formula  space group  method  bandwidth of hyperbolic dispersion [eV]  CIELAB chroma  L*  a* value  CIELAB yellow-blue coordinate b*  minimum principal-axis plasma energy ħω_p,min [eV]
SrHg4  Imma  r2SCAN meta-GGA  0.00  7  80  6  -4  4.70